We ran r2SCAN on the (010) surface of ScTi2N3 (space group Immm) (4.3 Å film) and found that its electronic density of states near the Fermi level (within about 0.2 eV) is 0.506 states/eV per atom.